formula	space group	functional	computed energy band gap [eV]	measured
niobium pentoxide	C2, monoclinic	GW (G0W0@r2SCAN)	3.2	Nb2O5 (U3O8 type): band gap 3.3 eV
Ru2GeSb	Pmc2_1, orthorhombic	HSE	0.0	-
NaIrCdH6	F-43m, cubic	HSE	4.6	-
K3PdPu2O9	P-3m1, trigonal	HSE	0.0	-
Tl2Ce2TiS6	C2/m	r2SCAN+rVV10	0.1	-
K2BaPb4	C2/c, monoclinic	HSE	0.0	-
Bi3SiS6	Cmc2_1, orthorhombic	HSE	0.0	-
copper indium sulfide	R3m, rhombohedral	HSE	1.1	CuInS2 (chalcopyrite, I-42d): band gap 1.43 eV